First-principles data

wurtzite aluminum nitride (P63mc, hexagonal), complex formed by H at an interstitial site and a Hf-for-Al substitution, charge +1, spin 1/2, about Cs symmetry, nucleus: N with 4 Al at 1.89 to 1.90 Å, 2.29 Å from the atom with the most spin | PBEsol on HSE06 geometries (remark: this charge is never the stable one) | ¹⁴N isotropic hyperfine coupling constant: 6.93 MHz | axial part b of the ¹⁴N hyperfine interaction (A∥ = a_iso + 2b): 3.46 MHz | ¹⁴N nuclear quadrupole coupling constant: -0.08 MHz | ∫(ρ↑ − ρ↓) dV over the atom's Voronoi cell: 0.066 electrons